Calculated properties

Compound & Space group & Case & Functional & Remark & Result \\
\hline
CsBaGaTe3 & Cmcm & - & r2SCAN+rVV10 & - & net moment 0.00 μB/atom \\
CsSrGe2 & Pmmn & (001) surface & PBE & - & surface energy 0.04 J/m2 \\
La$_2$PtGe & P4/mmm & - & r2SCAN & - & energy of formation -0.95 eV/atom \\
CdRh2O4 & Fd-3m & - & G₀W₀@r2SCAN & - & computed excess of the least direct gap over the band gap by G0W0, before the exciton 0.00 eV \\
1% compressively strained H–Ge$_4$Si$_1$–H film with a sheet electron concentration of 1.5 × 10¹³ cm⁻² & - & - & VASP (PBE, rigid bands) & - & Stark shift of the gap 26 meV; gate voltage 2.25 V; capacitance-equivalent thickness 1.75 nm \\
Ga-doped 3C-SiC (10^18.05 cm⁻³) grown at 1400 °C with an anion share of 1 & - & - & HSE06 defect energies with PBEsol corrections in mass action & in holes, at the solubility limit & log10 of the doping limit per cm³ 17.33 \\
ZrO2: monoclinic ZrO2 with 1 Nb added, and 1 O and 1 Zr removed, in charge state +1, structure f1bf85 & - & - & our DFT code (PBEsol) & - & energy from the start -0.39 eV \\
Cs2CuHSe2 & C2/m & (110) surface & r2SCAN+rVV10 & - & surface energy 0.26 J/m2 \\
perovskite LaInO$_3$(121) & - & - & r2SCAN+rVV10 & - & ionization energy 6.05 eV \\
two-thirds I-terminated, one-third H-terminated Si(111) surface held at +0.5% strain & - & - & VASP (PBE) & - & grafting energy -0.369 eV per site \\
CaNd$_4$S$_5$F$_4$ & P4/nmm & - & r2SCAN & - & mean surface energy of the equilibrium shape 0.66 J/m²; share of the equilibrium shape on its main form of face 46 %; flatness of the equilibrium shape 1.88; elongation of the equilibrium shape 1; sphericity of the equilibrium shape 0.83; formation energy of a 5 nm particle -3.105 eV per atom \\
NaZn3AlS5 & Cmc21 & - & r2SCAN+rVV10 & - & net moment 0.00 μB/atom \\